PBEsol gives a (10-11) surface slab of PtAg (~9 Å thick ({20-21} of the parent hexagonal lattice), outermost Ag replaced by Au) a workfunction of 5.2 eV.
HSE12s predicts that WMo [P4/nmm] has a computed band gap of 0.0 eV.
PBEsol gives the (0 0 1) surface of Mo2IrNiGe2 [P-4m2] (6.3 Å slab) a magnetic moment of 0.3 μ_B/atom.
r²SCAN predicts that the (100) surface of FePdNi4 [C2/m] (3.8 Å film) has a magnetic moment of 1.2 μ_B/atom.
PET-OMat-S (machine-learned potential) gives the (1 1 0) surface of CrAs2 [Cmc2_1] (8.8 Å slab) a surface energy per unit area of 1.1 J/m2.
r²SCAN+D3(BJ) gives Y2PtTe [R-3m] an average DOS within approximately ±0.2 eV of the Fermi level of 0.562 states/eV per atom and a Fermi-surface average of vF of 3.508 10⁵ m/s.
r²SCAN gives a neutral oxygen vacancy defect (next to 1 W) in Ba3Sc2WO9 [P-3m1] (30-atom simulation cell) a net spin magnetic moment per cell of 0.000 Bohr magnetons.
HSE06 gives the (11-20) surface of Ti4AuC2As [P-6m2] (7.7 Å slab) a computed band gap of 0.0 eV.
HSE06 predicts that a neutral indium-on-ruthenium antisite in Y6RuIn2 [P-62m] (54-atom cell, μi = μi(pure element)) (remark: doubtful: it includes the strain energy of another functional's geometry) has an E_f of 0.3 eV.
r²SCAN+rVV10 gives BaSrLa2Co4O10 [I4/mmm] (remark: doubtful: the run may have ended in a false, metastable or unconverged electronic or spin state) a magnetic moment of 0.7 μ_B/atom.
r²SCAN+rVV10 predicts that a neutral Nb-on-Mo antisite in Nb2VMo [Fm-3m] (32-atom cell, from the pure elements) (remark: doubtful: it includes the strain energy of another functional's geometry) has an E_f of 0.4 eV.
PBEsol gives Rb2Ba3Cu2Sb2S10 [C2/m] (remark: doubtful: it relaxed to a cell whose proportions differ from the given one's by over 8%) a computed width of the largest electronic gap close to EF of 1.161 eV and a computed energy gap between occupied and unoccupied states of 1.161 eV.
LDA gives La2YSn [P4/mmm] (remark: doubtful: it includes the strain energy of another functional's geometry) a formation enthalpy of -0.5 eV atom⁻¹.
r²SCAN predicts that the (0 0 1) surface of Sr2Pb [Pnma] (10.1 Å slab) has an electron affinity (EA) of 2.4 eV.
PET-MAD-S 1.6 (machine-learned potential) predicts that AgBC4N4 [P-43m] has an isotropic aggregate VP of 4.830 km s⁻¹, a polycrystalline transverse sound velocity of 1.285 km s⁻¹ and a Debye characteristic temperature from elastic data of 164.2 K.
PET-OMat-S (machine-learned potential) predicts that Fe2Co3Pt4 [C2/m] has a formation enthalpy of -0.1 eV atom⁻¹.